First-principles data

La5Ag4Zn (space group P4/mmm) by r²SCAN -> formation enthalpy -0.28 eV atom⁻¹